crystal	case	theory	remark	O 1s XPS binding energy referred to the vacuum level of the surface before adsorption and calibrated to a single measured peak [eV]	O 1s BE shift from the substrate signal [eV]
amorphous SiO2 with 4.1 Si-CH3 per nm²	O atom (in a molecule with no bond to the surface; bonded to S; one of 2 alike) of intact adsorbed MeSO3H, coverage 0.69 per nm²	HSE06 ΔSCF on r2SCAN+rVV10 geometries	its lab check passed, but had no case like this; one small patch, and a learned potential made the glass	536.78	-0.50